Relaxed structures from a DFT study of Ge at the (10-12)[1-210] symmetric tilt grain boundary in hcp Ru

They can include metastable forms and reference structures, such as a clean host or a free molecule. Learned potentials proposed many of the starting structures, and made any amorphous part.

A periodic cell (1 Ge and 127 Ru atoms), relaxed in r2SCAN with the first 24 atoms held:
128
Lattice="5.4082 6.3328 0 -5.4082 6.3328 0 0 0 25.3881" pbc="T T T"
Ru 0 1.257 0
Ru -2.704 3.847 0
Ru 0 3.847 0
Ru 2.704 3.847 0
Ru -2.704 7.59 0
Ru 0 7.59 0
Ru 2.704 7.59 0
Ru 0 10.18 0
Ru -4.056 5.699 1.309
Ru -1.352 5.699 1.309
Ru 1.352 5.699 1.309
Ru 4.056 5.699 1.309
Ru -1.352 2.967 1.952
Ru 1.352 2.968 1.952
Ru -1.352 9.3 1.952
Ru 1.352 9.3 1.952
Ru -1.352 2.967 23.436
Ru 1.352 2.968 23.436
Ru -1.352 9.3 23.436
Ru 1.352 9.3 23.436
Ru -4.056 5.699 24.079
Ru -1.352 5.699 24.079
Ru 1.352 5.699 24.079
Ru 4.056 5.699 24.079
Ru 0 0.97 2.923
Ru -2.704 7.303 2.923
Ru 0 7.303 2.923
Ru 2.705 7.304 2.922
Ru -2.704 4.722 3.447
Ru 0.001 4.723 3.447
Ru 2.705 4.723 3.449
Ru 0 11.056 3.447
Ru -1.351 2.733 4.532
Ru 1.352 2.732 4.535
Ru -1.353 9.064 4.535
Ru 1.35 9.066 4.532
Ru -4.055 6.476 5.029
Ru -1.352 6.476 5.029
Ru 1.354 6.477 5.027
Ru 4.055 6.477 5.027
Ru -2.703 4.463 6.077
Ru 0.002 4.463 6.078
Ru 2.705 4.454 6.091
Ru 0 10.796 6.078
Ru 0 1.864 6.623
Ru -2.703 8.193 6.631
Ru 0.002 8.197 6.623
Ru 2.705 8.191 6.626
Ru -4.058 6.184 7.669
Ru -1.347 6.184 7.669
Ru 1.352 6.182 7.678
Ru 4.059 6.182 7.678
Ru -1.349 3.591 8.162
Ru 1.352 3.599 8.173
Ru -1.349 9.932 8.173
Ru 1.352 9.924 8.162
Ru 2.706 7.931 9.246
Ru 0.005 1.598 9.258
Ru -2.702 7.942 9.268
Ru -0.002 7.931 9.258
Ru 2.706 5.342 9.79
Ru -2.702 5.364 9.778
Ru -0.001 5.357 9.791
Ru 0.003 11.69 9.791
Ru -1.36 3.367 10.732
Ru 1.363 9.701 10.732
Ru 1.358 3.354 10.763
Ru -1.354 9.686 10.763
Ru -4.06 6.962 11.37
Ru -1.343 6.962 11.371
Ru 1.356 6.966 11.382
Ru 4.058 6.966 11.382
Ru -0.077 2.483 12.695
Ru -2.701 5.069 12.69
Ru 0.011 5.067 12.694
Ru 2.707 5.075 12.692
Ge -2.702 8.746 12.694
Ru 0.082 8.816 12.695
Ru 2.706 8.814 12.694
Ru -0.006 11.399 12.694
Ru -4.06 6.96 14.017
Ru -1.344 6.961 14.018
Ru 1.356 6.964 14.005
Ru 4.057 6.965 14.005
Ru 1.359 3.355 14.624
Ru -1.354 9.688 14.625
Ru -1.36 3.368 14.656
Ru 1.364 9.701 14.656
Ru 2.706 5.344 15.6
Ru -2.702 5.365 15.612
Ru 0 5.357 15.598
Ru 0.004 11.69 15.598
Ru 0.006 1.599 16.128
Ru -2.703 7.942 16.119
Ru -0.002 7.931 16.128
Ru 2.706 7.931 16.14
Ru -1.35 3.591 17.226
Ru 1.352 3.598 17.214
Ru -1.349 9.93 17.215
Ru 1.352 9.924 17.226
Ru -4.058 6.186 17.719
Ru -1.348 6.186 17.718
Ru 1.352 6.183 17.71
Ru 4.059 6.183 17.71
Ru 0 1.864 18.766
Ru -2.703 8.193 18.759
Ru 0.002 8.197 18.766
Ru 2.706 8.191 18.763
Ru -2.703 4.464 19.31
Ru 0.002 4.463 19.308
Ru 2.705 4.455 19.296
Ru 0 10.796 19.308
Ru -4.056 6.474 20.359
Ru -1.351 6.474 20.359
Ru 1.354 6.476 20.361
Ru 4.056 6.476 20.361
Ru -1.351 2.733 20.856
Ru 1.354 2.732 20.853
Ru -1.352 9.065 20.853
Ru 1.352 9.066 20.856
Ru -2.704 4.722 21.942
Ru 0.001 4.723 21.942
Ru 2.704 4.722 21.941
Ru 0.001 11.056 21.942
Ru 0 0.971 22.464
Ru -2.704 7.302 22.463
Ru 0.001 7.303 22.464
Ru 2.705 7.304 22.464

A periodic cell (1 Ge and 127 Ru atoms), relaxed in r2SCAN with the first 24 atoms held:
128
Lattice="5.4082 6.3328 0 -5.4082 6.3328 0 0 0 25.3881" pbc="T T T"
Ru 0 1.257 0
Ru -2.704 3.847 0
Ru 0 3.847 0
Ru 2.704 3.847 0
Ru -2.704 7.59 0
Ru 0 7.59 0
Ru 2.704 7.59 0
Ru 0 10.18 0
Ru -4.056 5.699 1.309
Ru -1.352 5.699 1.309
Ru 1.352 5.699 1.309
Ru 4.056 5.699 1.309
Ru -1.352 2.967 1.952
Ru 1.352 2.968 1.952
Ru -1.352 9.3 1.952
Ru 1.352 9.3 1.952
Ru -1.352 2.967 23.436
Ru 1.352 2.968 23.436
Ru -1.352 9.3 23.436
Ru 1.352 9.3 23.436
Ru -4.056 5.699 24.079
Ru -1.352 5.699 24.079
Ru 1.352 5.699 24.079
Ru 4.056 5.699 24.079
Ru 0.001 0.972 2.918
Ru -2.704 7.305 2.924
Ru 0 7.305 2.924
Ru 2.704 7.304 2.918
Ru -2.703 4.725 3.442
Ru 0 4.725 3.442
Ru 2.703 4.724 3.443
Ru 0.002 11.057 3.443
Ru -1.352 2.726 4.537
Ru 1.35 2.732 4.529
Ru -1.352 9.059 4.53
Ru 1.354 9.065 4.529
Ru -4.057 6.47 5.029
Ru -1.351 6.468 5.026
Ru 1.354 6.47 5.029
Ru 4.057 6.474 5.025
Ru -2.706 4.458 6.073
Ru 0.004 4.457 6.073
Ru 2.699 4.464 6.064
Ru 0.007 10.797 6.064
Ru 0 1.858 6.619
Ru -2.702 8.196 6.616
Ru 0 8.195 6.616
Ru 2.707 8.19 6.619
Ru -4.046 6.189 7.678
Ru -1.35 6.18 7.672
Ru 1.344 6.19 7.677
Ru 4.058 6.166 7.682
Ru -1.349 9.936 8.128
Ru -1.35 3.587 8.162
Ru 1.357 3.59 8.153
Ru 1.352 9.923 8.154
Ru -2.724 7.907 9.24
Ru 0.024 7.907 9.24
Ru 0.005 1.601 9.251
Ru 2.704 7.934 9.25
Ru -2.699 5.343 9.776
Ru -0.001 5.344 9.776
Ru 2.708 5.358 9.772
Ru -0.001 11.691 9.773
Ru -1.351 3.348 10.742
Ru 1.335 3.349 10.729
Ge -1.35 9.697 10.693
Ru 1.371 9.681 10.73
Ru -4.059 6.945 11.394
Ru -1.349 6.886 11.411
Ru 1.363 6.946 11.394
Ru 4.059 6.941 11.404
Ru -0.002 2.478 12.694
Ru -2.7 5.059 12.721
Ru 0.004 5.059 12.722
Ru -2.684 8.822 12.662
Ru -0.014 8.821 12.662
Ru 2.713 8.812 12.694
Ru 2.693 5.114 12.78
Ru 0.018 11.446 12.782
Ru -4.043 6.991 14.005
Ru -1.35 6.98 14
Ru 1.345 6.991 14.005
Ru 4.058 6.987 14.023
Ru -1.35 3.359 14.648
Ru 1.359 3.351 14.641
Ru -1.349 9.68 14.639
Ru 1.35 9.684 14.642
Ru -2.705 5.351 15.615
Ru 0.005 5.351 15.615
Ru 2.706 5.353 15.616
Ru 0.002 11.686 15.616
Ru 0.005 1.604 16.149
Ru -2.701 7.936 16.142
Ru 0.001 7.936 16.141
Ru 2.703 7.937 16.148
Ru -1.351 3.596 17.224
Ru 1.354 3.6 17.224
Ru -1.35 9.931 17.222
Ru 1.353 9.933 17.225
Ru -4.054 6.188 17.721
Ru -1.35 6.187 17.718
Ru 1.353 6.188 17.721
Ru 4.058 6.19 17.72
Ru 0.002 1.865 18.774
Ru -2.701 8.199 18.773
Ru 0.001 8.199 18.773
Ru 2.706 8.198 18.774
Ru -2.703 4.465 19.313
Ru 0.002 4.465 19.313
Ru 2.705 4.464 19.312
Ru 0.001 10.797 19.312
Ru -4.055 6.475 20.363
Ru -1.351 6.475 20.361
Ru 1.353 6.475 20.363
Ru 4.057 6.474 20.363
Ru -1.351 2.734 20.858
Ru 1.354 2.734 20.858
Ru -1.351 9.068 20.858
Ru 1.353 9.067 20.858
Ru -2.703 4.725 21.945
Ru 0.001 4.724 21.945
Ru 2.705 4.726 21.945
Ru 0.001 11.058 21.945
Ru 0 0.973 22.468
Ru -2.703 7.305 22.468
Ru 0 7.305 22.468
Ru 2.705 7.306 22.467

A periodic cell (1 Ge and 127 Ru atoms), relaxed in r2SCAN with the first 24 atoms held:
128
Lattice="5.4082 6.3328 0 -5.4082 6.3328 0 0 0 25.3881" pbc="T T T"
Ru 0 1.257 0
Ru -2.704 3.847 0
Ru 0 3.847 0
Ru 2.704 3.847 0
Ru -2.704 7.59 0
Ru 0 7.59 0
Ru 2.704 7.59 0
Ru 0 10.18 0
Ru -4.056 5.699 1.309
Ru -1.352 5.699 1.309
Ru 1.352 5.699 1.309
Ru 4.056 5.699 1.309
Ru -1.352 2.967 1.952
Ru 1.352 2.968 1.952
Ru -1.352 9.3 1.952
Ru 1.352 9.3 1.952
Ru -1.352 2.967 23.436
Ru 1.352 2.968 23.436
Ru -1.352 9.3 23.436
Ru 1.352 9.3 23.436
Ru -4.056 5.699 24.079
Ru -1.352 5.699 24.079
Ru 1.352 5.699 24.079
Ru 4.056 5.699 24.079
Ru 0.001 0.974 2.916
Ru -2.704 7.308 2.914
Ru 0 7.307 2.916
Ru 2.705 7.302 2.928
Ru -0.002 4.728 3.442
Ru 2.705 4.726 3.448
Ru 0.004 11.061 3.442
Ru -2.703 4.718 3.455
Ru -1.351 2.734 4.532
Ru 1.352 2.739 4.527
Ru -1.352 9.071 4.527
Ru 1.351 9.066 4.532
Ru -4.058 6.483 5.02
Ru -1.35 6.484 5.019
Ru 1.349 6.479 5.018
Ru 4.06 6.479 5.018
Ru -2.703 4.47 6.072
Ru -0.002 4.466 6.073
Ru 2.705 4.471 6.071
Ru 0.003 10.799 6.074
Ru 0.014 1.888 6.628
Ru -2.703 8.205 6.623
Ru -0.011 8.22 6.628
Ru 2.706 8.186 6.63
Ru 1.344 6.206 7.646
Ru 4.067 6.205 7.646
Ru -4.048 6.193 7.668
Ru -1.357 6.192 7.667
Ru 1.344 3.579 8.146
Ru -1.34 9.912 8.146
Ru -1.346 3.607 8.16
Ru 1.35 9.939 8.159
Ru 2.707 7.954 9.227
Ru 0.004 1.606 9.266
Ru -2.702 7.948 9.259
Ru -0.001 7.939 9.264
Ru -2.702 5.357 9.783
Ru -0.041 5.37 9.771
Ge 2.706 5.373 9.755
Ru 0.044 11.702 9.773
Ru -1.353 3.353 10.745
Ru 1.357 9.685 10.743
Ru 1.359 3.409 10.762
Ru -1.356 9.743 10.762
Ru 1.336 6.949 11.396
Ru 4.078 6.95 11.396
Ru -4.056 6.955 11.404
Ru -1.347 6.956 11.403
Ru -0.002 2.465 12.68
Ru -2.701 5.068 12.697
Ru 0 5.052 12.723
Ru -2.701 8.805 12.692
Ru 0.008 8.798 12.68
Ru 2.707 8.8 12.688
Ru 0.006 11.385 12.723
Ru 2.707 5.036 12.839
Ru -4.053 6.957 14.021
Ru -1.351 6.957 14.021
Ru 1.348 6.964 14.023
Ru 4.064 6.965 14.023
Ru -1.351 3.342 14.645
Ru 1.352 3.338 14.649
Ru -1.348 9.67 14.649
Ru 1.355 9.675 14.645
Ru -2.702 5.341 15.618
Ru 0.001 5.339 15.618
Ru 2.706 5.335 15.605
Ru 0.003 11.672 15.617
Ru -0.003 1.587 16.146
Ru -2.703 7.92 16.144
Ru 0.006 7.919 16.145
Ru 2.705 7.925 16.147
Ru -1.35 3.585 17.227
Ru 1.353 3.583 17.226
Ru -1.351 9.915 17.227
Ru 1.352 9.918 17.227
Ru -4.055 6.176 17.722
Ru -1.351 6.176 17.722
Ru 1.354 6.174 17.723
Ru 4.057 6.174 17.723
Ru 0.002 1.856 18.776
Ru -2.703 8.189 18.774
Ru 0.001 8.188 18.776
Ru 2.705 8.187 18.774
Ru -2.704 4.455 19.314
Ru 0.001 4.454 19.313
Ru 2.705 4.457 19.314
Ru 0 10.787 19.313
Ru -4.056 6.468 20.364
Ru -1.351 6.468 20.364
Ru 1.353 6.468 20.364
Ru 4.057 6.468 20.365
Ru -1.352 2.728 20.858
Ru 1.353 2.728 20.859
Ru -1.352 9.061 20.859
Ru 1.353 9.061 20.858
Ru -2.704 4.72 21.945
Ru 0.001 4.72 21.947
Ru 2.705 4.721 21.946
Ru 0 11.053 21.946
Ru 0.001 0.969 22.467
Ru -2.704 7.303 22.468
Ru 0 7.302 22.468
Ru 2.704 7.302 22.468

A periodic cell (1 Ge and 127 Ru atoms), relaxed in r2SCAN with the first 24 atoms held:
128
Lattice="5.4082 6.3328 0 -5.4082 6.3328 0 0 0 25.3881" pbc="T T T"
Ru 0 1.257 0
Ru -2.704 3.847 0
Ru 0 3.847 0
Ru 2.704 3.847 0
Ru -2.704 7.59 0
Ru 0 7.59 0
Ru 2.704 7.59 0
Ru 0 10.18 0
Ru -4.056 5.699 1.309
Ru -1.352 5.699 1.309
Ru 1.352 5.699 1.309
Ru 4.056 5.699 1.309
Ru -1.352 2.967 1.952
Ru 1.352 2.968 1.952
Ru -1.352 9.3 1.952
Ru 1.352 9.3 1.952
Ru -1.352 2.967 23.436
Ru 1.352 2.968 23.436
Ru -1.352 9.3 23.436
Ru 1.352 9.3 23.436
Ru -4.056 5.699 24.079
Ru -1.352 5.699 24.079
Ru 1.352 5.699 24.079
Ru 4.056 5.699 24.079
Ru 0 0.971 2.916
Ru -2.704 7.302 2.92
Ru 0 7.304 2.916
Ru 2.705 7.305 2.913
Ru -2.704 4.725 3.441
Ru 0 4.724 3.44
Ru 2.705 4.723 3.44
Ru 0.001 11.057 3.44
Ru -1.352 2.735 4.524
Ru 1.351 2.733 4.528
Ru -1.351 9.065 4.528
Ru 1.352 9.068 4.524
Ru -4.056 6.478 5.018
Ru -1.352 6.478 5.018
Ru 1.351 6.476 5.015
Ru 4.058 6.476 5.014
Ru -2.703 4.457 6.074
Ru -0.002 4.462 6.067
Ru 2.705 4.464 6.063
Ru 0.003 10.794 6.066
Ru -0.001 1.859 6.619
Ru -2.703 8.194 6.614
Ru 0.002 8.191 6.619
Ru 2.704 8.195 6.612
Ru 1.35 6.187 7.646
Ru 4.059 6.187 7.646
Ru -4.053 6.183 7.665
Ru -1.354 6.182 7.665
Ru 1.354 3.593 8.142
Ru -1.352 9.925 8.142
Ru -1.352 3.593 8.155
Ru 1.355 9.926 8.154
Ru -2.703 7.928 9.245
Ru 2.705 7.917 9.238
Ru 0.009 1.603 9.252
Ru -0.008 7.936 9.252
Ru 2.705 5.351 9.72
Ru -2.703 5.348 9.779
Ru 0.002 5.356 9.764
Ru -0.001 11.689 9.765
Ru 1.334 3.345 10.715
Ru -1.351 3.364 10.741
Ru -1.332 9.677 10.714
Ru 1.352 9.697 10.739
Ru 1.351 7.003 11.324
Ru 4.06 7.004 11.325
Ru -4.056 6.956 11.387
Ru -1.349 6.957 11.387
Ru 0 2.466 12.694
Ru 0.034 5.038 12.689
Ru -2.702 5.062 12.693
Ge 2.705 5.119 12.695
Ru 0.005 8.799 12.694
Ru 2.705 8.814 12.694
Ru -2.703 8.869 12.694
Ru -0.031 11.371 12.691
Ru -4.058 6.955 14
Ru -1.349 6.956 14.001
Ru 1.35 7.001 14.061
Ru 4.061 7.003 14.062
Ru -1.35 3.365 14.647
Ru 1.353 9.698 14.648
Ru 1.334 3.346 14.673
Ru -1.331 9.677 14.674
Ru -2.703 5.348 15.611
Ru 0.003 5.356 15.626
Ru -0.001 11.689 15.625
Ru 2.705 5.351 15.669
Ru 0.009 1.603 16.134
Ru -2.703 7.93 16.14
Ru -0.007 7.936 16.133
Ru 2.705 7.918 16.148
Ru -1.353 3.593 17.233
Ru 1.353 3.592 17.246
Ru -1.352 9.925 17.246
Ru 1.354 9.926 17.234
Ru -4.053 6.184 17.723
Ru -1.354 6.184 17.723
Ru 1.351 6.188 17.741
Ru 4.059 6.188 17.742
Ru 0 1.858 18.77
Ru -2.703 8.194 18.774
Ru 0.002 8.191 18.769
Ru 2.705 8.195 18.776
Ru -2.703 4.457 19.312
Ru -0.002 4.462 19.32
Ru 2.705 4.464 19.324
Ru 0.003 10.795 19.32
Ru -4.055 6.477 20.37
Ru -1.352 6.477 20.37
Ru 1.351 6.475 20.373
Ru 4.058 6.475 20.373
Ru -1.351 2.735 20.864
Ru 1.352 2.733 20.859
Ru -1.35 9.066 20.86
Ru 1.353 9.068 20.864
Ru -2.703 4.724 21.947
Ru 0 4.724 21.948
Ru 2.705 4.723 21.949
Ru 0.001 11.057 21.948
Ru 0 0.971 22.47
Ru -2.704 7.302 22.467
Ru 0 7.304 22.471
Ru 2.704 7.305 22.473

A periodic cell (1 Ge and 127 Ru atoms), relaxed in r2SCAN with the first 24 atoms held:
128
Lattice="5.4082 6.3328 0 -5.4082 6.3328 0 0 0 25.3881" pbc="T T T"
Ru 0 1.257 0
Ru -2.704 3.847 0
Ru 0 3.847 0
Ru 2.704 3.847 0
Ru -2.704 7.59 0
Ru 0 7.59 0
Ru 2.704 7.59 0
Ru 0 10.18 0
Ru -4.056 5.699 1.309
Ru -1.352 5.699 1.309
Ru 1.352 5.699 1.309
Ru 4.056 5.699 1.309
Ru -1.352 2.967 1.952
Ru 1.352 2.968 1.952
Ru -1.352 9.3 1.952
Ru 1.352 9.3 1.952
Ru -1.352 2.967 23.436
Ru 1.352 2.968 23.436
Ru -1.352 9.3 23.436
Ru 1.352 9.3 23.436
Ru -4.056 5.699 24.079
Ru -1.352 5.699 24.079
Ru 1.352 5.699 24.079
Ru 4.056 5.699 24.079
Ru 0.001 0.977 2.917
Ru -2.705 7.308 2.919
Ru 0.001 7.307 2.919
Ru 2.704 7.309 2.917
Ru -2.703 4.73 3.443
Ru 0 4.73 3.443
Ru 2.705 4.73 3.443
Ru 0 11.063 3.443
Ru -1.352 2.741 4.531
Ru 1.352 2.742 4.53
Ru -1.352 9.072 4.536
Ru 1.352 9.074 4.53
Ru -4.057 6.487 5.022
Ru -1.351 6.485 5.023
Ru 1.353 6.488 5.022
Ru 4.057 6.479 5.028
Ru -2.701 4.476 6.073
Ru -0.002 4.475 6.074
Ru 2.702 4.471 6.074
Ru 0.004 10.804 6.074
Ru 0.003 1.874 6.618
Ru -2.703 8.208 6.622
Ru 0.001 8.208 6.622
Ru 2.704 8.207 6.619
Ru -4.054 6.198 7.665
Ru -1.351 6.194 7.666
Ru 1.352 6.198 7.665
Ru 4.058 6.198 7.668
Ru -1.351 3.604 8.168
Ru 1.345 3.618 8.176
Ru -1.35 9.941 8.166
Ru 1.363 9.951 8.175
Ru -2.699 7.975 9.245
Ru -0.003 7.975 9.246
Ru 0 1.612 9.253
Ru 2.706 7.946 9.253
Ru -2.705 5.352 9.763
Ru 0.003 5.353 9.764
Ru 2.697 5.369 9.757
Ru 0.011 11.703 9.757
Ru -1.35 9.741 10.73
Ru -1.35 3.365 10.751
Ru 1.343 3.369 10.75
Ru 1.363 9.701 10.75
Ru -4.09 6.94 11.395
Ge -1.351 6.867 11.387
Ru 1.391 6.941 11.394
Ru 4.058 6.94 11.401
Ru 0.004 2.448 12.694
Ru 2.714 5.051 12.704
Ru -2.699 8.77 12.664
Ru 0 8.769 12.665
Ru 2.705 8.781 12.694
Ru -0.004 11.383 12.706
Ru -2.722 5.003 12.761
Ru 0.024 5.003 12.76
Ru -4.051 6.943 14.014
Ru 1.352 6.943 14.014
Ru 4.058 6.947 14.02
Ru -1.35 6.983 14.057
Ru -1.35 3.341 14.64
Ru 1.36 3.347 14.627
Ru -1.35 9.643 14.63
Ru 1.347 9.679 14.627
Ru -2.702 5.331 15.615
Ru 0.002 5.33 15.615
Ru 2.71 5.328 15.612
Ru -0.002 11.66 15.612
Ru 0.006 1.578 16.139
Ru -2.704 7.918 16.15
Ru 0.003 7.917 16.15
Ru 2.701 7.911 16.138
Ru -1.351 3.574 17.218
Ru 1.353 3.574 17.213
Ru -1.351 9.916 17.224
Ru 1.353 9.906 17.213
Ru -4.058 6.171 17.72
Ru -1.351 6.169 17.723
Ru 1.356 6.172 17.72
Ru 4.057 6.167 17.711
Ru 0.001 1.852 18.771
Ru -2.705 8.183 18.773
Ru 0.003 8.184 18.773
Ru 2.706 8.185 18.771
Ru -2.703 4.452 19.307
Ru 0.001 4.452 19.307
Ru 2.704 4.451 19.31
Ru 0.001 10.784 19.31
Ru -4.055 6.464 20.361
Ru -1.351 6.464 20.363
Ru 1.353 6.464 20.362
Ru 4.057 6.468 20.364
Ru -1.352 2.724 20.855
Ru 1.354 2.726 20.856
Ru -1.351 9.058 20.858
Ru 1.352 9.058 20.856
Ru -2.704 4.718 21.943
Ru 0.001 4.718 21.943
Ru 2.705 4.718 21.944
Ru 0.001 11.051 21.944
Ru 0 0.969 22.467
Ru -2.703 7.301 22.465
Ru 0 7.301 22.465
Ru 2.705 7.302 22.467

A periodic cell (1 Ge and 127 Ru atoms), relaxed in r2SCAN with the first 24 atoms held:
128
Lattice="5.4082 6.3328 0 -5.4082 6.3328 0 0 0 25.3881" pbc="T T T"
Ru 0 1.257 0
Ru -2.704 3.847 0
Ru 0 3.847 0
Ru 2.704 3.847 0
Ru -2.704 7.59 0
Ru 0 7.59 0
Ru 2.704 7.59 0
Ru 0 10.18 0
Ru -4.056 5.699 1.309
Ru -1.352 5.699 1.309
Ru 1.352 5.699 1.309
Ru 4.056 5.699 1.309
Ru -1.352 2.967 1.952
Ru 1.352 2.968 1.952
Ru -1.352 9.3 1.952
Ru 1.352 9.3 1.952
Ru -1.352 2.967 23.436
Ru 1.352 2.968 23.436
Ru -1.352 9.3 23.436
Ru 1.352 9.3 23.436
Ru -4.056 5.699 24.079
Ru -1.352 5.699 24.079
Ru 1.352 5.699 24.079
Ru 4.056 5.699 24.079
Ru -0.001 0.974 2.914
Ru -2.704 7.302 2.921
Ru 0.002 7.306 2.914
Ru 2.704 7.299 2.928
Ru -2.704 4.724 3.444
Ru 2.705 4.725 3.446
Ru 0.001 4.72 3.455
Ru 0 11.053 3.455
Ru -1.353 2.734 4.528
Ru 1.353 2.74 4.528
Ru -1.353 9.073 4.528
Ru 1.352 9.067 4.529
Ru -4.055 6.484 5.018
Ru -1.353 6.484 5.018
Ru 1.353 6.48 5.021
Ru 4.055 6.481 5.021
Ru -2.704 4.47 6.078
Ru -0.016 4.48 6.079
Ru 2.705 4.452 6.078
Ru 0.016 10.813 6.079
Ru 0 1.872 6.617
Ru -2.703 8.214 6.612
Ru 0 8.205 6.617
Ru 2.705 8.199 6.62
Ru -4.077 6.174 7.662
Ru -1.33 6.174 7.663
Ru 1.352 6.196 7.668
Ru 4.058 6.195 7.668
Ru 1.348 3.618 8.137
Ru -1.346 9.951 8.138
Ru -1.353 3.593 8.166
Ru 1.356 9.925 8.166
Ru -0.019 1.591 9.243
Ru 0.021 7.924 9.244
Ge -2.702 7.921 9.273
Ru 2.705 7.932 9.254
Ru -2.704 5.342 9.811
Ru 0.002 5.351 9.776
Ru 2.705 5.356 9.772
Ru 0.002 11.684 9.775
Ru -1.349 3.353 10.747
Ru 1.363 3.368 10.749
Ru 1.35 9.686 10.748
Ru -1.36 9.704 10.751
Ru -4.077 6.931 11.421
Ru -1.327 6.932 11.421
Ru 1.353 6.949 11.389
Ru 4.059 6.948 11.389
Ru 0.002 2.468 12.693
Ru 0.012 5.048 12.683
Ru 2.707 5.043 12.722
Ru -2.701 5.062 12.667
Ru -2.702 8.791 12.694
Ru 0.004 8.801 12.694
Ru 2.706 8.799 12.697
Ru -0.006 11.381 12.686
Ru -4.057 6.942 14.022
Ru -1.348 6.942 14.022
Ru 1.352 6.95 14.011
Ru 4.06 6.95 14.011
Ru -1.349 3.343 14.649
Ru 1.357 3.341 14.648
Ru -1.354 9.674 14.648
Ru 1.353 9.675 14.65
Ru -2.702 5.337 15.624
Ru 0.002 5.338 15.621
Ru 2.706 5.339 15.616
Ru 0.001 11.671 15.62
Ru -0.001 1.589 16.139
Ru -2.703 7.918 16.14
Ru 0.003 7.921 16.139
Ru 2.705 7.924 16.141
Ru -1.351 3.582 17.231
Ru 1.353 3.583 17.229
Ru -1.351 9.915 17.23
Ru 1.353 9.914 17.231
Ru -4.055 6.173 17.723
Ru -1.351 6.174 17.723
Ru 1.353 6.175 17.723
Ru 4.057 6.174 17.723
Ru 0.002 1.853 18.772
Ru -2.703 8.186 18.772
Ru 0.001 8.186 18.773
Ru 2.705 8.187 18.773
Ru -2.704 4.455 19.315
Ru 0.001 4.454 19.314
Ru 2.704 4.455 19.314
Ru 0 10.787 19.314
Ru -4.055 6.468 20.366
Ru -1.351 6.468 20.366
Ru 1.353 6.468 20.365
Ru 4.057 6.468 20.365
Ru -1.351 2.728 20.858
Ru 1.353 2.728 20.858
Ru -1.351 9.061 20.858
Ru 1.353 9.06 20.858
Ru -2.703 4.72 21.946
Ru 0.001 4.721 21.947
Ru 2.705 4.72 21.947
Ru 0.001 11.053 21.947
Ru 0 0.969 22.467
Ru -2.704 7.303 22.469
Ru 0 7.302 22.466
Ru 2.704 7.302 22.469

A slab (1 Ge and 128 Ru atoms), relaxed in r2SCAN with the first 24 atoms held:
129
Lattice="5.4082 6.3328 0 -5.4082 6.3328 0 0 0 37.48" pbc="T T F"
Ru -1.355 2.979 18.369
Ru 1.349 2.979 18.369
Ru -1.355 9.312 18.369
Ru 1.349 9.312 18.369
Ru -4.059 5.704 19.002
Ru -1.355 5.704 19.002
Ru 1.349 5.704 19.002
Ru 4.053 5.704 19.002
Ru -0.003 1.263 20.306
Ru -2.707 3.853 20.322
Ru -0.003 3.853 20.322
Ru 2.701 3.853 20.322
Ru -2.707 7.596 20.306
Ru -0.003 7.596 20.306
Ru 2.701 7.596 20.306
Ru -0.003 10.186 20.322
Ru -4.059 5.711 21.623
Ru -1.355 5.711 21.623
Ru 1.349 5.712 21.623
Ru 4.053 5.711 21.623
Ru -1.355 2.977 22.276
Ru 1.349 2.977 22.276
Ru -1.355 9.31 22.276
Ru 1.349 9.31 22.276
Ge 1.355 4.157 6.049
Ru -4.055 6.724 6.468
Ru 1.355 6.744 6.462
Ru -1.359 6.79 6.491
Ru 4.07 6.789 6.491
Ru 0.005 2.428 7.391
Ru -2.702 8.76 7.391
Ru 0.02 8.765 7.432
Ru 2.69 8.766 7.433
Ru -2.705 5.084 7.919
Ru 0.004 11.416 7.918
Ru -0.046 5.078 7.963
Ru 2.753 5.079 7.964
Ru -4.055 7.074 8.931
Ru 1.353 7.076 8.944
Ru -1.356 7.076 8.97
Ru 4.063 7.076 8.971
Ru -1.343 3.324 9.504
Ru 1.354 3.332 9.513
Ru -1.358 9.656 9.504
Ru 1.354 9.655 9.509
Ru -2.707 5.325 10.547
Ru 0.004 11.658 10.547
Ru -0.004 5.324 10.558
Ru 2.71 5.324 10.558
Ru 0.003 1.587 11.066
Ru -2.705 7.92 11.066
Ru 0.007 7.923 11.074
Ru 2.698 7.923 11.075
Ru -1.354 3.608 12.136
Ru 1.352 3.612 12.136
Ru -1.351 9.94 12.136
Ru 1.352 9.942 12.139
Ru -4.056 6.192 12.647
Ru -1.354 6.194 12.649
Ru 4.058 6.194 12.649
Ru 1.352 6.197 12.654
Ru 0 1.871 13.698
Ru -2.705 8.204 13.699
Ru -0.002 8.203 13.702
Ru 2.705 8.203 13.702
Ru -2.704 4.464 14.234
Ru 0 4.464 14.233
Ru 2.702 4.464 14.233
Ru -0.002 10.798 14.234
Ru -4.058 6.481 15.287
Ru -1.354 6.481 15.287
Ru 1.35 6.478 15.287
Ru 4.055 6.481 15.287
Ru -1.353 2.738 15.786
Ru 1.35 2.737 15.786
Ru -1.354 9.07 15.787
Ru 1.35 9.071 15.787
Ru -2.706 4.728 16.862
Ru -0.002 4.729 16.861
Ru 2.703 4.729 16.861
Ru -0.001 11.061 16.862
Ru -0.002 0.98 17.398
Ru -2.707 7.313 17.398
Ru -0.003 7.313 17.398
Ru 2.702 7.313 17.398
Ru -0.003 0.98 23.232
Ru -2.707 7.313 23.232
Ru -0.003 7.313 23.232
Ru 2.701 7.313 23.232
Ru -2.706 4.73 23.767
Ru -0.002 4.73 23.767
Ru 2.702 4.73 23.767
Ru -0.002 11.063 23.767
Ru -1.354 2.742 24.86
Ru 1.35 2.742 24.86
Ru -1.354 9.075 24.86
Ru 1.35 9.075 24.86
Ru -4.058 6.49 25.331
Ru -1.354 6.49 25.331
Ru 1.35 6.49 25.331
Ru 4.054 6.49 25.331
Ru -2.706 4.472 26.397
Ru -0.002 4.472 26.397
Ru 2.702 4.472 26.396
Ru -0.002 10.805 26.397
Ru -0.001 1.861 26.943
Ru -2.706 8.193 26.943
Ru -0.001 8.193 26.943
Ru 2.703 8.193 26.943
Ru -4.057 6.204 27.969
Ru -1.353 6.204 27.969
Ru 1.351 6.204 27.969
Ru 4.056 6.204 27.969
Ru -1.354 3.608 28.526
Ru 1.35 3.608 28.526
Ru -1.354 9.941 28.526
Ru 1.35 9.941 28.526
Ru -0.001 1.622 29.577
Ru -2.706 7.955 29.577
Ru -0.001 7.955 29.577
Ru 2.703 7.955 29.577
Ru -2.704 5.312 30.032
Ru 0 5.312 30.032
Ru 2.704 5.312 30.032
Ru 0 11.645 30.032
Ru -1.353 3.325 30.986
Ru 1.351 3.325 30.986
Ru -1.353 9.658 30.986
Ru 1.351 9.658 30.986
